Au₂CdSiS₃Te (Cm, monoclinic); DFT (r2SCAN); formation energy -0.3 eV atom⁻¹
In₂PbMgCl₆ (indium lead magnesium chloride) (R3̄, rhombohedral); MACE-MPA-0 (machine-learned potential); formation energy -1.3 eV atom⁻¹
In3BiO7 (Cmcm); SevenNet-0 (machine-learned potential); formation energy -1.3 eV atom⁻¹
Ce2PtRh5B2 (I4/mmm); DFT-PBEsol; formation energy -0.7 eV atom⁻¹
Ca2Al3Ga5 (Pm); DFT (LDA) (remark: doubtful: it includes the strain energy of another functional's geometry); formation energy -0.4 eV atom⁻¹
Cd2PbSiP4 (I-42m); PET-OMat-S (machine-learned potential); formation energy 0.0 eV atom⁻¹
Al₃PAsSb (P3m1, trigonal); PBEsol+D3(BJ); formation energy -0.2 eV atom⁻¹
In₇GaP₅As₃ (P3m1, trigonal); SOGGA; formation energy -0.2 eV atom⁻¹
Sc4BiSe3 (Pmmm); hybrid DFT (HSE06) (remark: doubtful: it includes the strain energy of another functional's geometry); formation energy -1.5 eV atom⁻¹
ZrNbFe₂Ir₂Ga₂ (P4̄m2, tetragonal); DFT-PBEsol; formation energy -0.5 eV atom⁻¹
Lu6TaO12 (R-3); DFT-PBEsol; formation energy -3.4 eV atom⁻¹
CaAg₂S₂ (calcium silver sulfide) (P3̄m1, trigonal); DFT (r2SCAN); formation energy -1.0 eV atom⁻¹
PbZnO2 (P4mm); rev-vdW-DF2; formation energy -1.2 eV atom⁻¹
CsCl-type PuS; SevenNet-0 (machine-learned potential); formation energy -1.7 eV atom⁻¹ [expt.: PuS (Fm-3m): formation enthalpy = -105 kcal/mol, or -2.2766 eV/atom (298 K)]
MgZnPbSnTe4 (P2/m); AM05 (remark: doubtful: it includes the strain energy of another functional's geometry); formation energy -0.4 eV atom⁻¹
Au₃InSb₂ (gold indium antimonide) (Cmcm, orthorhombic); rSCAN (remark: doubtful: it includes the strain energy of another functional's geometry); formation energy -0.1 eV atom⁻¹
Fe₅Pt₄Pd intermetallic (Pmmm, orthorhombic); MS1 (remark: doubtful: it includes the strain energy of another functional's geometry); formation energy -0.3 eV atom⁻¹
V₄CoNi₃Si₄ (vanadium cobalt nickel silicide) (Pmm2, orthorhombic); vdW-DF2 (remark: doubtful: it includes the strain energy of another functional's geometry); formation energy -0.1 eV atom⁻¹
NaNCO (Cmcm); TPSS (remark: doubtful: it includes the strain energy of another functional's geometry); formation energy -0.2 eV atom⁻¹
ZrPdSi (P63mc); SCAN (remark: doubtful: it includes the strain energy of another functional's geometry); formation energy -1.0 eV atom⁻¹
Ni₅GaP (nickel gallium phosphide) (P4/mmm, tetragonal); hybrid DFT (HSE06); formation energy -0.5 eV atom⁻¹
In₂BiS₄ (indium bismuth sulfide) (Imma, orthorhombic); DFT-PBEsol; formation energy -0.5 eV atom⁻¹
MnFe₂Al₃ intermetallic (P4/mmm, tetragonal); DFT (r2SCAN) (remark: doubtful: it relaxed to a cell whose proportions differ from the given one's by over 8%); formation energy -0.2 eV atom⁻¹
CoAg₆ intermetallic (R3̄m, rhombohedral); vdW-DF-C09 (remark: doubtful: it includes the strain energy of another functional's geometry); formation energy 0.2 eV atom⁻¹